* glassy AlF3, ligand transfer F* + HCl → Cl* + HF, which hands Cl to a top Al atom (originally bonded to 5 F), periodic surface cell, 1.39 nm² in area: r2SCAN+rVV10 (remark: one site of one small amorphous model) length of the newly formed Cl-Al bond in the product 2.08 angstrom
* amorphous AlOF, ligand transfer F* + SiHCl(CH3)2 → Cl* + SiHF(CH3)2, which hands Cl to a top Al atom (originally bonded to 4 F and 2 O), 1.39 nm² cell: r2SCAN+rVV10 (remark: one site of one small amorphous model; the starting site has a lower form) length of the newly formed Cl-Al bond in the product 2.60 angstrom
* fluorinated (0001)-oriented alpha-phase Al2O3, fluorine areal density 15.3×10¹⁴ cm⁻², ligand transfer F* + SiCl4 → Cl* + SiFCl3, which hands Cl to a top Al atom (originally bonded to 3 O and 3 F; already with 1 Cl in place of as many F), periodic surface cell, 1.37 nm² in area: r2SCAN+rVV10 (remark: a surface atom is also pulled from its site; the product has a lower form) length of the newly formed Cl-Al bond in the product 2.06 angstrom